DFT results

Q: What does r2SCAN-D4//ωB97X-D3(BJ) give for the gas-phase insertion SiH2Cl2 + SiF2 → SiH2ClSiClF2?
A: The ΔH of reaction at 298 K is -148.8 kJ/mol.

Q: What does RPBE ΔSCF on r2SCAN+rVV10 geometries give for a C atom (in C4CoO4; bonded to O and Co; C-O 1.14 Å, C-Co 1.79 Å; one of 2 alike) of reacted Co2(CO)8 (split into 2 × C4CoO4 (on Co and Si)) on clean CoSi2(111) with the surface stacking sequence Si/Co/Si (adsorbed at a surface density of 0.91 × 10¹⁴ per cm²) (remark: not checked against measurements; other products may be lower)?
A: The ΔBE(C 1s) vs. C bonded to O and Co in Co2(CO)8(g), bare-surface work function added is -1.98 eV.